Simulation summary

LaNiCu2(001) slab (P-1, triclinic), 18.0 Å thick film by r²SCAN+rVV10 → density of states within about 0.2 eV of the Fermi energy 0.565 states/eV per atom
LaCo2P2 (P4/nmm), (100) surface, 6.0 Å film by SOGGA → density of states within about 0.2 eV of the Fermi energy 0.836 states/eV per atom, spin polarization ratio near the Fermi energy -8.88 %, largest local magnetic moment (spin contribution) 0.936 μ_B